DFT results

We ran HSE06 on r2SCAN geometries on an O atom (bonded to 2 Ga and 1 Zn at 1.81 to 2.01 Å) in amorphous Ga-Zn oxide (Ga:Zn = 2:1) (defect-free, quenched sample 5) (remark: such values missed their lab check; a learned potential made the glass) and found that its nuclear quadrupole coupling constant C_Q of ¹⁷O is 5.58 MHz.
When an O atom (bonded to 3 Ga and 1 Zn; 2.60 Å from the defect) at interstitial H (charge -1; as H on metal; nearest metals Ga at 1.6 Å, Zn at 1.8 Å, Ga at 2.8 Å, Ga at 2.9 Å and In at 3.1 Å) in amorphous In-Ga-Zn oxide (In:Ga:Zn = 1:4:1) is calculated with r²SCAN (remark: such values missed their lab check; a learned potential made the glass; usually not the lowest form at this charge; includes a lasting rearrangement of the glass), the nuclear quadrupole coupling constant C_Q of ¹⁷O is -2.44 MHz and the η (EFG) is 0.83.
When an O atom (bonded to 1 Ga and 2 Zn; 2.14 Å from the defect) at an O vacancy with one H 4.0 Å away (charge -1; as H on metal; the missing O was bonded to 1 Ga and 2 Zn; the metals nearest to the vacant site are Zn at 1.4 Å, Zn at 1.7 Å, Ga at 2.1 Å, Ga at 3.1 Å and Zn at 3.2 Å) in a-Ga-Zn-O (cation ratio Ga:Zn = 1:2) is calculated with r²SCAN (remark: such values missed their lab check; a learned potential made the glass; metals trap two of the electrons, and in HSE06 such forms are almost never as stable as charge +1), the nuclear quadrupole coupling constant C_Q of ¹⁷O is 5.27 MHz and the η (EFG) is 0.03.
When an O atom (bonded to 3 In; to 2 In and 1 Zn without the defect; 3.91 Å from the defect) at interstitial H (charge +1; as a hydroxyl; nearest metals Zn at 2.4 Å, Zn at 2.4 Å, In at 2.6 Å, Ga at 2.7 Å and In at 2.9 Å) in amorphous In-Ga-Zn-O (In:Ga:Zn = 5:1:6) is calculated with r²SCAN (remark: such values missed their lab check; a learned potential made the glass; the sign means little, as η is near 1), the nuclear quadrupole coupling constant C_Q of ¹⁷O is 2.50 MHz and the η (EFG) is 0.93.
When an O atom (bonded to 4 In; 3.88 Å from the defect) at an O vacancy holding two H (charge 0; as two H on metals; the missing O was bonded to 3 In and 1 Zn; nearest metals In at 2.0 Å, In at 2.1 Å, In at 2.4 Å, Zn at 2.7 Å and In at 3.3 Å) in a-In-Zn-O (cation ratio In:Zn = 2:1) is calculated with LAK on r2SCAN geometries (remark: such values missed their lab check; a learned potential made the glass; the sign means little, as η is near 1), the nuclear quadrupole coupling constant C_Q of ¹⁷O is -1.20 MHz.
We ran r²SCAN on an O atom (bonded to 1 In, 1 Ga and 1 Zn at 1.80 to 2.20 Å) in amorphous In-Ga-Zn-O (In:Ga:Zn = 1:3:6) (pristine, quenched model 8) (remark: such values missed their lab check; a learned potential made the glass) and found that its nuclear quadrupole coupling constant C_Q of ¹⁷O is 3.27 MHz and its η (EFG) is 0.75.
When an O atom (bonded to 2 Ga and 1 Zn; 3.69 Å from the defect) at interstitial H (charge +1; as a hydroxyl; nearest metals Ga at 2.4 Å, Ga at 2.4 Å, Zn at 2.5 Å, Zn at 2.6 Å and Zn at 2.9 Å) in a-Ga-Zn-O (cation ratio Ga:Zn = 1:1) is calculated with r²SCAN (remark: such values missed their lab check; a learned potential made the glass), the nuclear quadrupole coupling constant C_Q of ¹⁷O is 6.15 MHz and the η (EFG) is 0.37.
When an O atom (bonded to 2 In and 2 Zn at 1.96 to 2.47 Å) in a-In-Zn-O (cation ratio In:Zn = 1:3) (pristine, quenched model 7) is calculated with HSE06 on r2SCAN geometries (remark: such values missed their lab check; a learned potential made the glass; the sign means little, as η is near 1), the nuclear quadrupole coupling constant C_Q of ¹⁷O is -1.76 MHz.
We ran HSE06 on r2SCAN geometries on an O atom (bonded to 2 In and 1 Zn; 2.71 Å from the defect) at an O vacancy (charge 0; the missing O was bonded to 3 In and 1 Zn; nearest metals In at 1.7 Å, Zn at 1.8 Å, In at 2.1 Å, In at 2.6 Å and Zn at 3.5 Å) in amorphous In-Ga-Zn oxide (In:Ga:Zn = 2:1:2) (remark: such values missed their lab check; a learned potential made the glass) and found that its nuclear quadrupole coupling constant C_Q of ¹⁷O is 6.02 MHz.
We ran r²SCAN on an O atom (bonded to 1 In and 2 Ga at 1.84 to 2.15 Å) in a-In-Ga-O (cation ratio In:Ga = 1:5) (pristine, quenched model 7) (remark: such values missed their lab check; a learned potential made the glass) and found that its nuclear quadrupole coupling constant C_Q of ¹⁷O is 5.30 MHz and its η (EFG) is 0.32.
We ran HSE06 on r2SCAN geometries on an O atom (bonded to 1 In, 1 Ga and 2 Zn at 1.89 to 2.30 Å) in amorphous In-Ga-Zn-O (In:Ga:Zn = 1:2:1) (pristine, quenched model 7) (remark: such values missed their lab check; a learned potential made the glass) and found that its nuclear quadrupole coupling constant C_Q of ¹⁷O is -3.47 MHz.
When an O atom (bonded to 3 In and 1 Zn at 1.97 to 2.24 Å) in amorphous In-Ga-Zn oxide (In:Ga:Zn = 3:1:1) (defect-free, quenched sample 8) is calculated with r²SCAN (remark: such values missed their lab check; a learned potential made the glass), the nuclear quadrupole coupling constant C_Q of ¹⁷O is -1.61 MHz and the η (EFG) is 0.79.